DFT results

With SCAN+rVV10, we obtain for In<sub>2</sub>GaAl<sub>2</sub>Sb<sub>5</sub> in Imm2 a formation energy of -0.15 eV/atom.

Calculations on Al<sub>5</sub>P<sub>2</sub>AsSb<sub>2</sub> in R3m with r²SCANh yield a calculated smallest direct gap of 1.420 eV.

Calculations on La<sub>2</sub>Hf<sub>2</sub>O<sub>7</sub> (LHO) in C2/m with GW (G0W0 from r²SCAN) yield a calculated smallest direct gap of 5.913 eV.

With WC, we obtain for Ba<sub>2</sub>CdF<sub>6</sub> in P-3m1 a volume of 15.7 Å³/atom.

Calculations on YPt3Ge in P4mm with rev-vdW-DF2 yield a volume of 19.0 Å³/atom.

Calculations on Co<sub>2</sub>C (dicobalt carbide) in Pnnm with HSE06 yield a density of states within about 0.2 eV of the Fermi level of 0.469 states/eV per atom.

With optPBE-vdW, we obtain for MgMnNi4Au2N2 in No. 139 (remark: not the ground state) a volume of 12.1 Å³/atom.

Calculations on In<sub>3</sub>Ga<sub>3</sub>As<sub>2</sub>Sb<sub>4</sub> in P3m1 with r2SCAN yield a lowest optical phonon at the zone centre (negative if imaginary) of 26.28 cm⁻¹.

With r²SCAN+rVV10, we obtain for NbCo<sub>2</sub>Ga in I4/mmm a density of states within about 0.4 eV of the Fermi level of 0.259 states/eV per atom, a spin polarisation near the Fermi level of 74.69 % and a largest spin moment on one atom of 1.169 μB.

Calculations on Si<sub>3</sub>Al<sub>5</sub> in Cmmm with PBEsol (remark: without LO-TO splitting) yield a highest zone-center phonon of 336 cm-1.

With HSE06+BSE, we obtain for double perovskite strontium aluminum tantalate a binding energy of the lowest direct exciton of 0.732 eV and a refractive index at 589 nm with excitons of 2.116.

Calculations on Zn<sub>4</sub>SnSe<sub>5</sub> in I4/mmm with HSE06 yield a calculated band gap of 0.00 eV.